Computed values

When tricarbonyl(2,3-dimethylbutadiene)ruthenium adsorbed on a full inhibitor layer of bis(dimethylamino)dimethylsilane (bound by SiMe2(NMe2)2 + H* → SiC4H12N* + C2H7N; 2.1 per nm²) on amorphous SiO2 with 4.1×10¹⁴ OH/cm² (supercell area of 1.45 nm²) is calculated with rev-vdW-DF2//r²SCAN+rVV10 (remark: not checked against measurements; one patch of a glass that a learned potential made; the slab has a lower form), the adsorption energy of the intact molecule, negative when bound is -0.68 eV.